{"compound": "Rb2CaSe2O8", "space_group": "R-3m", "system": "-2.25% biaxial strain in the (0001) plane", "method": "TASK", "computed band gap [eV]": 5.9}
{"compound": "monoclinic S1 Sn1 Te1", "space_group": "P2/m", "method": "r2SCAN+rVV10", "density [g/cm³]": 5.493, "mean distance to the nearest neighbour [Å]": 2.709, "lattice constant a [Å]": 6.483, "lattice constant b [Å]": 3.895, "lattice constant c [Å]": 6.685, "β of the conventional cell [°]": 94.32}